Simulation summary

Ca3Ni6Sb5 in Pmmn, 121Sb Mössbauer spectrum | r2SCAN meta-GGA | mean isomer shift against InSb: 1.56 mm/s
U2W2C3 in C2/m, monoclinic | r2SCAN meta-GGA | magnetic moment: 0.00 μB per atom
IrCu8 in I4/mmm, tetragonal | r2SCAN meta-GGA | interband ε2 (3 eV): 10 | interband ε2 (5 eV): 5.4
Sc4SnGe2 in I-42d | r2SCAN meta-GGA | field gradient Vzz (Ge): 5.87 ×10²¹ V/m² | field gradient's asymmetry (Ge): 0.76 | quadrupole coupling size (Ge): 27.8 MHz | highest NQR line (Ge): 4.41 MHz